First-principles data

An O atom (bonded to 1 In and 2 Ga; to 2 Ga without the defect; 3.19 Å from the defect) at interstitial H (charge +1; as a hydroxyl; nearest metals Ga at 2.5 Å, In at 2.6 Å, Zn at 2.7 Å, In at 2.8 Å and Ga at 2.8 Å) in amorphous In-Ga-Zn-O (In:Ga:Zn = 2:3:1) was studied in HSE06 on r²SCAN geometries (remark: such values missed their lab check; a learned potential made the glass), where its ¹⁷O QCC (C_Q) equals 5.53 MHz.
Within LAK on r²SCAN geometries, an O atom (bonded to 2 In and 2 Zn; 2.85 Å from the defect) (the higher in coupling of 2 such) at an O vacancy with two H 4.1 and 4.2 Å away (charge 0; as two H on metals; the missing O was bonded to 4 In; the metals nearest to the vacant site are In at 2.3 Å, In at 2.6 Å, In at 2.6 Å, In at 2.8 Å and Zn at 3.0 Å) in non-crystalline In-Zn oxide of metal composition In:Zn = 1:2 (remark: such values missed their lab check; a learned potential made the glass) is found to have a ¹⁷O QCC (C_Q) of 2.72 MHz.
An O atom (bonded to 2 In and 1 Zn; to 3 In and 1 Zn without the defect; 3.50 Å from the defect) at an O vacancy (charge +2; the missing O was bonded to 2 In and 2 Zn; nearest metals Zn at 2.2 Å, In at 2.3 Å, In at 2.5 Å, Zn at 2.5 Å and In at 3.4 Å) in amorphous In-Ga-Zn-O (In:Ga:Zn = 10:1:1) was studied in HSE06 on r²SCAN geometries (remark: such values missed their lab check; a learned potential made the glass), where its ¹⁷O QCC (C_Q) equals 4.32 MHz.
Within LAK on r²SCAN geometries, an O atom (bonded to 4 In; 3.38 Å from the defect) at an O vacancy with one H 2.4 Å away (charge -1; as H on metal; the missing O was bonded to 1 In, 1 Ga and 2 Zn; the metals nearest to the vacant site are In at 1.7 Å, In at 1.9 Å, Ga at 2.5 Å, In at 2.5 Å and In at 3.4 Å) in amorphous In-Ga-Zn-O (In:Ga:Zn = 3:2:1) (remark: such values missed their lab check; a learned potential made the glass; it may ionize in a larger cell; metals trap two of the electrons, and in HSE06 such forms are almost never as stable as charge +1) is found to have a ¹⁷O QCC (C_Q) of -1.20 MHz.
Within LAK on r²SCAN geometries, an O atom (bonded to 1 In, 1 Ga and 2 Zn; to 1 In, 1 Ga and 1 Zn without the defect; 3.36 Å from the defect) at interstitial H (charge -1; as H on metal; nearest metals Zn at 1.7 Å, Ga at 1.9 Å, Ga at 2.8 Å, In at 2.8 Å and Zn at 2.9 Å) in amorphous In-Ga-Zn-O (In:Ga:Zn = 1:3:6) (remark: such values missed their lab check; a learned potential made the glass; usually not the lowest form at this charge) is found to have a ¹⁷O QCC (C_Q) of 3.02 MHz.
Within LAK on r²SCAN geometries, an O atom (bonded to 2 Ga and 1 Zn; 3.32 Å from the defect) at an O vacancy holding two H (charge +2; as one H on metal and a hydroxyl; the missing O was bonded to 2 Ga and 1 Zn; nearest metals Ga at 1.9 Å, Ga at 1.9 Å, Ga at 3.5 Å, Zn at 3.8 Å and Ga at 3.8 Å) in non-crystalline Ga-Zn oxide of metal composition Ga:Zn = 1:1 (remark: such values missed their lab check; a learned potential made the glass; includes a lasting rearrangement of the glass; the sign means little, as η is near 1) is found to have a ¹⁷O QCC (C_Q) of -4.76 MHz.
Within r2SCAN meta-GGA, an O atom (bonded to 3 In and 1 Ga at 1.92 to 2.30 Å) in non-crystalline In-Ga oxide of metal composition In:Ga = 2:1 (melt-quench model no. 7, without defects) (remark: such values missed their lab check; a learned potential made the glass) is found to have a ¹⁷O QCC (C_Q) of 3.23 MHz and an EFG tensor asymmetry of 0.86.
Within HSE06 on r²SCAN geometries, an O atom (bonded to 3 Ga at 1.81 to 1.94 Å) in non-crystalline Ga-Zn oxide of metal composition Ga:Zn = 2:1 (melt-quench model no. 4, without defects) (remark: such values missed their lab check; a learned potential made the glass) is found to have a ¹⁷O QCC (C_Q) of 5.96 MHz.
Within r2SCAN meta-GGA, an O atom (bonded to 3 Ga at 1.85 to 1.93 Å) in non-crystalline In-Ga oxide of metal composition In:Ga = 1:5 (melt-quench model no. 4, without defects) (remark: such values missed their lab check; a learned potential made the glass) is found to have a ¹⁷O QCC (C_Q) of 6.88 MHz and an EFG tensor asymmetry of 0.22.
Within HSE06 on r²SCAN geometries, an O atom (bonded to 4 Zn; 3.62 Å from the defect) at interstitial H (charge -1; as a hydroxyl; nearest metals Zn at 2.4 Å, Zn at 2.4 Å, Zn at 2.7 Å, Zn at 2.7 Å and Zn at 3.0 Å) in non-crystalline In-Zn oxide of metal composition In:Zn = 1:5 (remark: such values missed their lab check; a learned potential made the glass; it may ionize in a larger cell; metals trap two of the electrons, and in HSE06 such forms are almost never as stable as charge +1; includes a lasting rearrangement of the glass) is found to have a ¹⁷O QCC (C_Q) of -1.62 MHz.
An O atom (bonded to 1 In and 3 Zn; 2.86 Å from the defect) at an O vacancy holding one H (charge +1; as H on metal; the missing O was bonded to 1 Ga and 3 Zn; nearest metals Zn at 1.9 Å, Zn at 1.9 Å, Ga at 2.4 Å, Zn at 3.0 Å and Ga at 3.4 Å) in amorphous In-Ga-Zn-O (In:Ga:Zn = 1:3:2) was studied in r2SCAN meta-GGA (remark: such values missed their lab check; a learned potential made the glass), where its ¹⁷O QCC (C_Q) equals 3.02 MHz and its EFG tensor asymmetry equals 0.63.
An O atom (bonded to 2 Ga and 1 Zn; 2.83 Å from the defect) at an O vacancy holding one H (charge -1; as H on metal; the missing O was bonded to 1 Ga and 3 Zn; nearest metals Zn at 1.8 Å, Zn at 1.9 Å, Zn at 1.9 Å, Ga at 2.3 Å and Zn at 3.2 Å) in non-crystalline Ga-Zn oxide of metal composition Ga:Zn = 1:2 was studied in r2SCAN meta-GGA (remark: such values missed their lab check; a learned potential made the glass; metals trap two of the electrons, and in HSE06 such forms are almost never as stable as charge +1), where its ¹⁷O QCC (C_Q) equals 4.94 MHz and its EFG tensor asymmetry equals 0.42.
An O atom (bonded to 3 Ga at 1.83 to 1.89 Å) (the 2nd highest in coupling of 3 such) in Ga2O3 in the amorphous state (melt-quench model no. 6, without defects) was studied in r2SCAN meta-GGA (remark: such values missed their lab check; a learned potential made the glass), where its ¹⁷O QCC (C_Q) equals 6.26 MHz and its EFG tensor asymmetry equals 0.09.
An O atom (neighbours Ga at 1.82 Å (which has 4 O), Ga at 1.85 Å (4 O), In at 2.15 Å (5 O); 3.75 Å from the defect) at an O vacancy (charge +2; the missing O was bonded to 1 In, 1 Ga and 2 Zn; nearest metals Zn at 1.9 Å, Ga at 2.2 Å, In at 2.6 Å, Zn at 2.7 Å and Zn at 3.0 Å) in amorphous InGaZnO4 of low density (4.75 g/cm³) was studied in HSE06 on r²SCAN geometries (remark: such values missed their lab check; a learned potential made the glass; includes a lasting rearrangement of the glass; the sign means little, as η is near 1), where its ¹⁷O QCC (C_Q) equals 4.77 MHz and its EFG tensor asymmetry equals 0.88.
An O atom (bonded to 2 Ga and 1 Zn; 3.70 Å from the defect) at an O vacancy holding one H (charge +1; as H on metal; the missing O was bonded to 2 Ga and 1 Zn; nearest metals Ga at 1.9 Å, Ga at 1.9 Å, Zn at 2.3 Å, Zn at 3.6 Å and Zn at 3.7 Å) in amorphous In-Ga-Zn oxide (In:Ga:Zn = 1:4:1) was studied in HSE06 on r²SCAN geometries (remark: such values missed their lab check; a learned potential made the glass), where its ¹⁷O QCC (C_Q) equals 5.83 MHz.
Within r2SCAN meta-GGA, an O atom (bonded to 1 In and 2 Ga at 1.86 to 2.17 Å) in non-crystalline In-Ga oxide of metal composition In:Ga = 1:1 (melt-quench model no. 5, without defects) (remark: such values missed their lab check; a learned potential made the glass) is found to have a ¹⁷O QCC (C_Q) of 4.53 MHz and an EFG tensor asymmetry of 0.78.